compound  space group  theory  remark  ΔE_mix vs. Fd-3m Ge and Fd-3m Si [meV/atom]
ordered Si0.375Ge0.625  P-43m, No. 215  TPSS  doubtful: it includes the strain energy of another functional's geometry  32.39
ordered Si0.875Ge0.125  P-43m, No. 215  Tersoff (force field)  -  3.062
ordered Si0.625Ge0.375  P-43m, No. 215  PET-OMat-S (machine-learned potential)  -  21.29